Computed values

When chromium monotelluride (P-3m1, No. 164) is calculated with r²SCAN+rVV10, the formation energy is -0.18 eV/atom.